| Compound | Space group | Method | Formation energy [eV atom⁻¹] | lab value |
|---|---|---|---|---|
| Hf<sub>7</sub>Ba<sub>2</sub>O<sub>16</sub> | R-3 | HSE06 hybrid DFT | -3.53 | - |
| Al<sub>6</sub>CoGe<sub>2</sub> | P-62m | OFR2 | -0.15 | - |
| Ga<sub>2</sub>ZnSiAs<sub>4</sub> | I-4 | r2SCAN meta-GGA | -0.36 | - |
| In2Si2O7 | C2/m | r²SCANh | -2.53 | - |
| Ba2Sn3O8 | P63mc | r2SCAN meta-GGA | -2.16 | - |
| BaSiO<sub>3</sub> (barium metasilicate) | P2<sub>1</sub>/c | r2SCAN meta-GGA | -3.22 | BaSiO3 (P212121): formation enthalpy -388.7 kcal/mol (298 K) |
| Sc2In3 | P4/m | r2SCAN meta-GGA | -0.48 | - |
| InVO4 | Cmcm | HSE06 hybrid DFT | -2.13 | - |
| CdMg<sub>2</sub>O<sub>3</sub> | Immm | r²SCAN0 | -2.33 | - |
| Bi<sub>3</sub>Cd<sub>2</sub>Ba<sub>2</sub> | C2/m | r²SCAN+rVV10 | -0.74 | - |
| Ir<sub>2</sub>CaP<sub>2</sub> | P3<sub>2</sub>21 | r2SCAN meta-GGA | -1.03 | - |
| Mg<sub>5</sub>Na<sub>2</sub>Si<sub>4</sub>O<sub>14</sub> | P-1 | r²SCAN+U | -2.99 | - |
| TiTa5C3 | C2/m | r2SCAN meta-GGA | -0.60 | - |
| Bi<sub>4</sub>GaIn<sub>3</sub> | P-43m | r²SCAN+rVV10 | 0.05 | - |
| AlCdSbSe | R3m | HSE06+D3 | -0.46 | - |
| Cu<sub>2</sub>S (copper(I) sulfide) | P4<sub>3</sub>2<sub>1</sub>2 | HSEsol | -0.29 | Cu2S (phase not stated): formation enthalpy -79.5 kJ/mol |